Q: What does HSE give for BaPdTe in F-43m (remark: doubtful: it includes the strain energy of another functional's geometry)?
A: The formation energy is -1.27 eV/atom.